DFT results

formula  symmetry  system  method  remark  result
t-hafnium dioxide  -  Ca replacing Hf  r2SCAN with HSE06 band edges  the host's gap may be too narrow; the carriers probably lie mostly on the host's atoms  (2-/0) charge transition level above the VBM 1.42 eV; (2-/0) charge transition level below the CBM 4.95 eV
added Ir atom in a-Si₂N₂O  -  average of the lowest-energy sites of the cells  PBEsol on r2SCAN geometries  not checked against measurements; a learned potential made the glass; the guest binds to a flaw of the glass in some cells; this method may prefer other sites  (0/+) charge transition level above the VBM 0.28 eV
4H-silicon carbide  P6₃mc  Mg–Mg defect pair (Mg_Si–Mg_Si), Si h site and Si k site, spin polarization 5 μB at q=+1, 4 μB at q=0, metastable atomic arrangement at q=0  HISS  the spin is unsure; this method missed its lab check  (0/+) charge transition level above the VBM 0.46 eV; donor ionization energy (0/+) 3.22 eV
Pd adsorbed on free-standing monolayer 1T-ZrS₂  -  -  r2SCAN+rVV10  such values missed their lab check  (0/+) charge transition level above the VBM 0.05 eV; donor ionization energy (0/+) 1.49 eV; Fermi-level position of the +1/0 charge-state transition, with the vacuum level as zero -6.75 eV